DFT results

1. trigonal Li<sub>2</sub>TeF<sub>6</sub> [P-31m], (10-10) facet, thickness t = 13.1 Å: hybrid DFT (HSE06) calculated band gap 5.46 eV
2. rhombohedral ordered Cd<sub>0.5</sub>Hg<sub>0.5</sub>O [R-3m], (11-20) facet, thickness t = 5.2 Å: hybrid DFT (HSE06) calculated band gap 2.41 eV
3. rhombohedral TiSrO<sub>3</sub> [R-3], (10-11) facet, thickness t = 8.9 Å: hybrid DFT (HSE06) calculated band gap 4.62 eV; vs lab value: TiSrO3 (perovskite): band gap 3.2 eV (n-type anode, band-gap light photon energy)
4. monoclinic In<sub>2</sub>S<sub>3</sub> [Cm], sheet, 1L: TPSS calculated band gap 1.71 eV; vs lab value: bulk In2S3 (β, I41/amd): band gap 2.0 eV (direct)
5. tetragonal ordered Mg<sub>1.5</sub>Zn<sub>0.5</sub>Au [P4/mmm]: r²SCAN+SOC calculated band gap 0.00 eV
6. tetragonal NiIrSrSb<sub>2</sub> [P4/nmm], (100) facet, thickness t = 9.1 Å: HISS calculated band gap 0.00 eV
7. tetragonal AlHf<sub>2</sub> [I4/mcm], (100) facet, thickness t = 10.1 Å: hybrid DFT (HSE06) calculated band gap 0.00 eV
8. tetragonal RuCrNb<sub>2</sub> [P4/mmm]: DFT (r2SCAN) calculated band gap 0.00 eV
9. Fe5Pt2PdNi2 [Pmmm], (110) surface, 4.3 Å film: HSE12s calculated band gap 0.00 eV
10. orthorhombic Rh<sub>4</sub>UYB<sub>4</sub>C<sub>2</sub> [Cmmm]: MGGAC calculated band gap 0.00 eV
11. trigonal Zn<sub>6</sub>Se<sub>5</sub>Te [P31m], (10-10) facet, thickness t = 12.1 Å: PBEsol+D3 calculated band gap 1.74 eV
12. monoclinic Pd<sub>5</sub>S<sub>2</sub> [C2/c]: hybrid DFT (HSE06) calculated band gap 0.00 eV
13. hexagonal CoNbSi [P-62m]: rSCAN calculated band gap 0.00 eV
14. orthorhombic CdRb<sub>2</sub>O<sub>2</sub> [Pbcn], (001) facet, thickness t = 9.4 Å: DFT (PBEsol) calculated band gap 1.31 eV
15. monoclinic ordered Sn<sub>0.5</sub>Ge<sub>0.5</sub>Se<sub>0.125</sub>S<sub>0.125</sub>Te<sub>0.75</sub> [Cm]: r²SCAN+rVV10 calculated band gap 0.55 eV
16. orthorhombic Mg<sub>3</sub>S<sub>2</sub>Se [Immm], (100) facet, thickness t = 7.4 Å: hybrid DFT (HSE06) calculated band gap 2.60 eV